DFT results

A Zn atom (bonded to 4 O and 1 H; to 4 O without the defect; 1.78 Å from the defect) at an O vacancy holding one H (charge -1; as H on metal; the missing O was bonded to 3 Ga and 1 Zn; nearest metals Ga at 1.5 Å, Ga at 1.8 Å, Zn at 2.2 Å, Ga at 2.4 Å and Zn at 3.4 Å) in amorphous oxide with a metal composition of In:Ga:Zn = 1:4:1 was studied in HSE06 on r2SCAN geometries (remark: such values missed their lab check; a learned potential made the glass; it may ionize in a larger cell; metals trap two of the electrons, and in HSE06 such forms are almost never as stable as charge +1), where its ⁶⁷Zn C_Q equals -27.1 MHz.
A Zn atom (bonded to 4 O; 3.94 Å from the defect) at an O vacancy holding one H (charge +1; as H on metal; the missing O was bonded to 3 In and 1 Zn; nearest metals In at 2.3 Å, In at 2.4 Å, In at 2.4 Å, Zn at 2.7 Å and In at 2.9 Å) in amorphous oxide of In and Zn in the atomic ratio 2:1 was studied in HSE06 on r2SCAN geometries (remark: such values missed their lab check; a learned potential made the glass; the structure isn't a minimum in HSE06; includes a lasting rearrangement of the glass), where its ⁶⁷Zn C_Q equals 45.4 MHz.
A Zn atom (with a share of the trapped electrons; neighbours O at 1.96, 2.21 and 2.31 Å; nearest metal Zn at 2.53 Å; 1.57 Å from the defect) at an O vacancy with one H 3.4 Å away (charge -1; as H on metal; the missing O was bonded to 2 Ga and 2 Zn; the metals nearest to the vacant site are Zn at 1.3 Å, Zn at 1.6 Å, Ga at 2.3 Å, In at 2.8 Å and Ga at 3.2 Å) in amorphous phase of InGaZnO4 (3 K/ps quench) was studied in r²SCAN (remark: such values missed their lab check; a learned potential made the glass; it may ionize in a larger cell; metals trap two of the electrons, and in HSE06 such forms are almost never as stable as charge +1), where its ⁶⁷Zn C_Q equals -29.3 MHz and its EFG asymmetry parameter η equals 0.21.
A Zn atom (with a share of the trapped electrons; neighbours O at 1.94, 1.99 and 2.00 Å; nearest metal In at 2.82 Å; 3.69 Å from the defect) at interstitial H (charge -1; as a hydroxyl; nearest metals Ga at 2.5 Å, In at 2.7 Å, In at 2.8 Å, In at 3.0 Å and Ga at 3.0 Å) in amorphous oxide with a metal composition of In:Ga:Zn = 2:3:1 was studied in HSE06 on r2SCAN geometries (remark: such values missed their lab check; a learned potential made the glass; it may ionize in a larger cell; metals trap two of the electrons, and in HSE06 such forms are almost never as stable as charge +1), where its ⁶⁷Zn C_Q equals 23.5 MHz and its EFG asymmetry parameter η equals 0.58.